Simulation summary

Calculations on substitutional N on the Si site near the Si(001) surface covered with SiO2 (8.9 Å from interface 1 into the Si, bonded to 4 Si atoms) with HSE06 (remark: one site in one model; this method missed its lab check) yield an ε(+1/0) − E_VBM, Si of 0.44 eV, a separation of the Si conduction-band bottom from the +1/0 charge-state transition level, E_CBM − ε of 0.69 eV, an ε(+1/0) − E_VBM, a-SiO2 of 4.06 eV, a thermodynamic transition level (+1/0), energy below the conduction band minimum of amorphous SiO2 of 3.41 eV, an ε(0/-1) − E_VBM, Si of 0.92 eV and a separation of the Si conduction-band bottom from the 0/-1 charge-state transition level, E_CBM − ε of 0.21 eV.

Calculations on a threefold-coordinated Si defect (bonded to three Si) to which S is added, near the interface of HfO2 on (001)-oriented Si (0.6 Å inside the Si from interface 1, where its top (001) surface meets HfO2) with HISS (remark: one site in one model; one charge is only metastable; a lower structure may be missing; the passivant also bonds to other atoms; the defect moves or rebonds away from this site; a nearby site is lower; a lower state of another sort isn't counted; includes a wider rearrangement of the stack; the same calculation in HSE06 missed its lab check) yield an ε(+1/0) − E_VBM, Si of -0.27 eV.

With HSE06, we obtain for interstitial O near the interfaces of the HfO2/SiO2 stack on Si(110) (SiO2/Si(110) interface 1 (upper Si face), 1.1 Å into the a-SiO2, bound to 2 Si in the 0 charge state and 2 Si in the -2 state) (remark: one site in one model; a metastable level; its rebonding leaves an atom further out short of a bond; this method missed its lab check) an ε(-1/-2) − E_VBM, Si of 0.51 eV, a separation of the Si conduction-band bottom from the -1/-2 charge-state transition level, E_CBM − ε of 0.62 eV, an ε(-1/-2) − E_VBM, a-SiO2 of 4.08 eV, a thermodynamic transition level (-1/-2), energy below the conduction band minimum of amorphous SiO2 of 3.39 eV, an ε(-1/-2) − E_VBM, a-HfO2 of 3.36 eV and a thermodynamic transition level (-1/-2), energy below the conduction band minimum of amorphous HfO2 of 2.20 eV.

Calculations on a missing Si atom close to the Si3N4/Si(001) heterointerface (d = 1.2 Å into Si from interface 1, site coordinated by 2 N and 2 Si atoms) with HSE06 (remark: one site in one model; one charge is only metastable; the defect moves or rebonds away from this site; includes a wider rearrangement of the stack; its rebonding leaves an atom further out short of a bond; this method missed its lab check) yield an ε(-1/-2) − E_VBM, Si of 1.56 eV, a separation of the Si conduction-band bottom from the -1/-2 charge-state transition level, E_CBM − ε of -0.44 eV, an ε(-1/-2) − E_VBM, a-Si3N4 of 3.08 eV and a thermodynamic transition level (-1/-2), energy below the conduction band minimum of amorphous Si3N4 of 1.37 eV.

With r2SCAN, we obtain for a missing Si atom close to the Si2N2O/Si(001) heterointerface (3.5 Å from interface 1 into the Si, bonded to 4 Si atoms) (remark: one site in one model; one charge is only metastable; the same calculation in HSE06 missed its lab check) an ε(-2/-3) − E_VBM, Si of 1.14 eV.

Calculations on interstitial O near the interfaces of the ZrO2/SiO2 stack on Si(001) (2.4 Å into the amorphous SiO2 from interface 3, the second interface of SiO2 with ZrO2, bonded to 2 Si at charge 0, bonded to 2 Si at charge -2) with r2SCAN (remark: one site in one model; one charge is only metastable; the defect moves or rebonds away from this site; not converged with the cell's size; the same calculation in HSE06 missed its lab check) yield an ε(0/-1) − E_VBM, Si of -0.78 eV, an ε(0/-2) − E_VBM, Si of -1.11 eV and an ε(-1/-2) − E_VBM, Si of -1.44 eV.

With TASK, we obtain for an O vacancy with added 2 H near the interface of Hf0.5Zr0.5O2/SiO2 on Si(001) (0.1 Å on the Hf0.5Zr0.5O2 side of interface 2, the first interface of SiO2 with Hf0.5Zr0.5O2) (remark: one site in one model; one charge is only metastable; includes a wider rearrangement of the stack; the same calculation in HSE06 missed its lab check) an ε(+2/0) − E_VBM, Si of -0.46 eV.

Calculations on a Si vacancy near the interface of Si4O5N2 on Si(001) (3.4 Å into the Si from interface 1) with TASK (remark: one site in one model; a nearby site is lower; a lower state of another sort isn't counted; the same calculation in HSE06 missed its lab check) yield an ε(-1/-2) − E_VBM, Si of 0.99 eV.

With r2SCAN, we obtain for Si on Al's site near the interface of Al2O3 on Si(001) (1.6 Å from the lower Si(001) interface (interface 2) into the amorphous Al2O3, bonded to 4 O atoms) (remark: one site in one model; one charge is only metastable; the glass itself may hold the carrier; the same calculation in HSE06 missed its lab check) an ε(+1/-1) − E_VBM, Si of 1.27 eV.